{"compound": "MgGaAlSe₂TeS", "space_group": "P1", "system": "ordering with P1 symmetry, 67% of pairs unlike", "method": "HSE06", "formation enthalpy [eV per atom]": -0.96}
{"compound": "KLaNb₂O₆", "space_group": "C2/m", "method": "SevenNet-l3i5+D3(BJ) (machine-learned potential)", "formation enthalpy [eV per atom]": -2.56}
{"compound": "NbTaGe", "space_group": "P4/nmm", "method": "PBEsol", "formation enthalpy [eV per atom]": -0.35}
{"compound": "Pb₄BiSbBr₂", "space_group": "P2/m", "method": "PBEsol", "formation enthalpy [eV per atom]": -0.36}
{"compound": "Ag₂ZnGeSe₃Te", "space_group": "Amm2", "method": "PET-OMAD-S (machine-learned potential)", "formation enthalpy [eV per atom]": -0.19}
{"compound": "Cd₄Se₂STe", "space_group": "P1", "system": "ordering with P1 symmetry, 60% of pairs unlike", "method": "PBEsol", "remark": "doubtful: it relaxed to a cell whose proportions differ from the given one's by over 8%", "formation enthalpy [eV per atom]": -0.51}
{"compound": "Mo₄SiC₂P", "space_group": "P-6m2", "method": "PET-OMat-S (machine-learned potential)", "formation enthalpy [eV per atom]": -0.20}
{"compound": "Ru5NiAl6", "space_group": "Cmmm", "method": "PET-OMat-S (machine-learned potential)", "formation enthalpy [eV per atom]": -0.66}
{"compound": "magnesium hexafluorostannate (MgSnF₆)", "space_group": "R-3", "method": "PBEsol+D3", "remark": "doubtful: it relaxed to a cell whose proportions differ from the given one's by over 8%", "formation enthalpy [eV per atom]": -2.91}
{"compound": "K2VBr6", "space_group": "Fm-3m", "system": "spins ferromagnetic", "method": "vdW-DF-cx", "remark": "doubtful: it includes the strain energy of another functional's geometry", "formation enthalpy [eV per atom]": -1.65}
{"compound": "AuAlS₂", "space_group": "P4₂/m", "method": "LDA", "remark": "doubtful: it relaxed to a cell whose proportions differ from the given one's by over 8%", "formation enthalpy [eV per atom]": -0.68}
{"compound": "AgAlPbSe₄", "space_group": "I-4", "method": "PET-OMAD-S (machine-learned potential)", "formation enthalpy [eV per atom]": -0.35}
{"compound": "C₅H₄F₂OS₂", "space_group": "C2/c", "method": "SevenNet-0+D3(BJ) (machine-learned potential)", "formation enthalpy [eV per atom]": -0.48}
{"compound": "Ba₃TiO₅", "space_group": "P-43m", "method": "r2SCAN", "formation enthalpy [eV per atom]": -3.15}
{"compound": "Zr₂NbRh₂", "space_group": "Immm", "method": "r2SCAN", "formation enthalpy [eV per atom]": -0.52}
{"compound": "Ir₃PtCu₂", "space_group": "P4mm", "method": "SevenNet-l3i5 (machine-learned potential)", "formation enthalpy [eV per atom]": 0.10}
{"compound": "Rb₂MnI₆", "space_group": "Fm-3m", "method": "PBEsol", "formation enthalpy [eV per atom]": -1.03}
{"compound": "MgPtF₆", "space_group": "P-31c", "method": "PBEsol", "formation enthalpy [eV per atom]": -2.18}
{"compound": "1T-tantalum disulfide", "method": "r2SCAN+rVV10", "formation enthalpy [eV per atom]": -1.26, "expt.": "TaS2 (phase not stated): formation enthalpy = -354 kJ/mol (298.15 K)"}
{"compound": "MgHgZn₂Te₄", "space_group": "Amm2", "method": "PBEsol", "formation enthalpy [eV per atom]": -0.43}
{"compound": "SbB₇P₆As₂", "space_group": "P3m1", "method": "HSE06", "remark": "doubtful: it includes the strain energy of another functional's geometry", "formation enthalpy [eV per atom]": -0.30}
{"compound": "LaPt₂Ga₂", "space_group": "P4/nmm", "method": "PET-OMat-S (machine-learned potential)", "formation enthalpy [eV per atom]": -0.98}
{"compound": "LuCuSSe", "space_group": "C2/m", "method": "r2SCAN", "formation enthalpy [eV per atom]": -1.46}
{"compound": "V₅Pt₃", "space_group": "P-4m2", "method": "RPA@r2SCAN", "formation enthalpy [eV per atom]": -0.47}